Simulation summary

Within r²SCAN, an α-In2Se3-type monolayer of Al2S2Se (S-Al-Se-Al-S from the bottom) (in a form with sixfold metals and the middle anion centred (AbCaB), on the polar form's lattice) (remark: not checked against measurements) is found to have a total energy minus that of the polar structure of 149.02 meV per 5-atom cell. Within LDA, an α-In2Se3-type monolayer of AlInSSe2 (Se-Al-S-In-Se from the bottom) (the polar form is the one with its fourfold metal below, in a form with sixfold metals and the middle anion centred (AbCaB), on its own relaxed lattice) (remark: not checked against measurements) is found to have a total energy minus that of the polar structure of 233.90 meV per 5-atom cell. a single quintuple layer of In2SeTe2 in the α-In2Se3 type with Se-In-Te-In-Te atomic sheets from the bottom (reversed form, fourfold metal above, in the cell of the polar form with fourfold metal below) was studied in LDA (remark: not checked against measurements; the gap closes away from the polar form, so it's sensitive to the k-mesh), where its total energy minus that of the polar structure equals 18.90 meV per 5-atom cell. an α-In2Se3-type monolayer of GaInTe3 (Te-Ga-Te-In-Te from the bottom) (the polar form is the one with its fourfold metal below, in a form with the polarity reversed, on its own relaxed lattice) was studied in r²SCAN (remark: not checked against measurements; the gap closes away from the polar form, so it's sensitive to the k-mesh), where its total energy minus that of the polar structure equals 380.44 meV per 5-atom cell. an α-In2Se3-type single layer of AlGaS2Se whose five atomic planes run S, Al, Se, Ga, S from the bottom up (polar AbBaC stacking held at the lattice of the polar form, whose tetrahedral metal is at the bottom) was studied in r²SCAN (remark: not checked against measurements), where its total energy minus that of the polar structure equals -15.83 meV per 5-atom cell.